the product complex of the gas-phase protolysis Ir(acac)(CO)2 + H2O2 → Ir(OOH)(CO)2 + Hacac (singlet; Hacac: acetylacetone (enol), acac: acetylacetonate) was studied in ωB97X-D3(BJ), where its H-O distance (bond that the reaction forms) equals 0.99 Å and its H-O Mayer bond order (bond that the reaction forms) equals 0.90.
gaseous PtBr (name: platinum monobromide) was studied in CCSD(T)//ωB97X-D3(BJ) (remark: not checked against measurements; includes a large, rough spin-orbit shift), where its vertical ionization energy equals 9.29 eV, its vertical electron affinity equals 2.41 eV, its adiabatic electron affinity equals 2.41 eV and its anion vertical detachment energy equals 2.41 eV.